Calculated properties

Pt4ZnAl3 in I4/mmm, (100) surface, 4.0 Å film by PET-MAD-S 1.6 (machine-learned potential) → surface energy per unit area 1.65 J/m^2
CsSnGaF6 (cesium tin gallium fluoride) in P1, No. 1, neutral fluorine monovacancy (V_F) (site 6 of 6), supercell size: 27 atoms by DFT-r2SCAN → total spin magnetic moment of the cell 1 Bohr magnetons, largest local spin magnetic moment μ_spin 0.290 Bohr magnetons
ordered AlAs0.2Sb0.8 in Imm2, No. 44, (100) surface, 6.4 Å thick layer by DFT-HSE06 → theoretical band gap 0.63 eV
Ag5Cu3 in Pmm2 by DFT-PBEsol → volume 14.7 A^3/atom
CaYPt4In2 in P-6m2 by r2SCAN+SOC → density of states within about 0.4 eV of the Fermi energy 0.426 states/eV per atom
La2Ti2O7 (lanthanum titanium oxide) in C2/m, No. 12, (110) surface, 5.8 Å thick layer by vdW-DF-cx (remark: doubtful: it includes the strain energy of another functional's geometry) → surface energy per unit area 1.04 J/m^2
CaTiN2 (calcium titanium nitride) in Pmmn, No. 59, (100) surface, 7.2 Å thick layer by r2SCAN+rVV10 → surface energy per unit area 1.49 J/m^2
CoPO4 in Pnma by DFT-PBEsol (remark: not the ground state; doubtful: the moment doesn't fit the electron count, so bands are partly filled on this k-mesh) → theoretical widest band gap in the vicinity of the Fermi level 0.486 eV, theoretical E_LUMO − E_HOMO 0.000 eV
Ta5Co in Cmmm, (010) surface, 19.9 Å film by r2SCAN+rVV10 → density of states within about 0.2 eV of the Fermi energy 0.919 states/eV per atom
Y2Ru3PtSi4 in P-4m2 by DFT-r2SCAN → a-axis lattice constant 4.118 angstrom, lattice constant c 9.766 angstrom
Ti2SiN in P6_3/mmc, No. 194, bismuth substituting for silicon (Bi_Si), 1 out of 8 by vdW-DF2 → density of states within about 0.4 eV of the Fermi energy 0.551 states/eV per atom
intermetallic Ag2Cu3In in Cm, No. 8, (010) surface, 4.6 Å thick layer by DFT-PBEsol → electron work function 4.34 eV
Y2Pt4InGe3 (yttrium platinum indium germanide) in C222, No. 21, gallium substituting for germanium (Ga_Ge) (8-fold site), 1 out of 9 by DFT-PBEsol → a-axis lattice constant 5.760 angstrom, lattice constant b 5.792 angstrom, lattice constant c 11.15 angstrom, mean distance between the dopant and its 8 nearest neighbours 2.781 angstrom, relative change in volume per atom -0.026 %
intermetallic TiTaNi2Al4 in Pmm2, No. 25 by optB86b-vdW → ΔEf -0.32 eV atom⁻¹
Zn5SSe2Te2 in Cm, No. 8 by DFT-HSE06 → shortest interatomic contact 2.363 angstrom
intermetallic NiAu3 in P4/mmm, No. 123, neutral gold monovacancy (V_Au) (12-fold site), Au-rich environment, 32 atoms per supercell by DFT-r2SCAN → formation energy 0.63 eV
RbH4VO2F4 in C2/c, neutral H vacancy (site 1 of 2), 24-atom cell by M06-2X → theoretical E_LUMO − E_HOMO 7.102 eV, total spin magnetic moment of the cell 3 Bohr magnetons, largest local spin magnetic moment μ_spin 1.867 Bohr magnetons
Si2CGe in Pmc2_1, No. 26, lead substituting for silicon (Pb_Si) (site 1 of 4), 1 out of 16 by DFT-r2SCAN (remark: doubtful: the cell, or its vacuum, may be too small for this result) → density of states within about 0.4 eV of the Fermi energy 0.102 states/eV per atom
alpha-PbO2-type GeO2 by DD-r2SCANH → theoretical widest band gap in the vicinity of the Fermi level 5.165 eV, theoretical E_LUMO − E_HOMO 5.165 eV [measured: GeO2 (amorphous): optical gap = 5.6 eV (absorption edge, fused glass)]
K2CdO2 (potassium cadmium oxide) in Pbcn, No. 60, (010) surface, 12.3 Å thick layer by DFT (LDA) → EA 2.21 eV
intermetallic Pt3Ga in I4/mcm, No. 140, (101) surface, 9.0 Å thick layer by DFT-HSE06 → theoretical band gap 0.00 eV
Sr5InGe2 in Fmmm by DFT-r2SCAN → a-axis lattice constant 11.76 angstrom, lattice constant b 11.76 angstrom, lattice constant c 16.32 angstrom
intermetallic Sr5AgZn4 in P4/mmm, No. 123, (101) surface, 7.5 Å thick layer by DFT-HSE06 → density of states within about 0.2 eV of the Fermi energy 0.666 states/eV per atom
Nb2W2S7Te in P3m1, No. 156 by GFN1-xTB (tight binding) → density of states within about 0.4 eV of the Fermi energy 0.584 states/eV per atom
ordered Ta0.875Nb0.125C in R-3m, No. 166, chlorine substituting for carbon (Cl_C) (site 1 of 4), Cl doping level: 4.17% by DFT-r2SCAN → a-axis lattice constant 3.187 angstrom, lattice constant c 62.28 angstrom, mean distance between the dopant and its 6 nearest neighbours 2.581 angstrom, relative change in volume per atom 2.622 %
CuSnBiTe3 (copper tin bismuth telluride) in P2_1/m, No. 11 by DFT-PBEsol → a-axis lattice constant 9.189 angstrom, lattice constant b 4.250 angstrom, lattice constant c 9.274 angstrom, mass per unit volume 7.282 g/cm3, mean nearest-neighbour distance 2.883 angstrom, interaxial angle β in the conventional cell 102.9 °
intermetallic Ta2WMo8 in C2/m, No. 12, (001) surface, 20.5 Å thick layer by DFT-HSE06 → electron work function 3.63 eV
intermetallic CrPtNi3 in C2/m, No. 12, (010) surface, 7.2 Å thick layer by BEEF-vdW (remark: doubtful: it includes the strain energy of another functional's geometry) → surface energy per unit area 2.41 J/m^2
Ca2LaN2 in R-3m, neutral Ca vacancy, 35-atom cell, from the pure elements by rVV10 → formation energy 2.62 eV
Sc5Si3 (scandium silicide) in P6_3/mcm, No. 193, antimony substituting for scandium (Sb_Sc) (15-fold site), 1 out of 20 by DFT-HSE06 → density of states within about 0.4 eV of the Fermi energy 0.443 states/eV per atom
AlBiSe (aluminum bismuth selenide), lead substituting for bismuth (Pb_Bi) in a sheet, 1 out of 12 by DFT-HSE06 → theoretical widest band gap in the vicinity of the Fermi level 0.773 eV, theoretical E_LUMO − E_HOMO 0.000 eV
IrRhZn4Si2 (iridium rhodium zinc silicide) in P-6m2, No. 187, (11-20) surface, 6.0 Å thick layer by r2SCAN+SOC (remark: doubtful: the cell's symmetry or starting geometry may have kept it from a lower structure) → electron work function 4.79 eV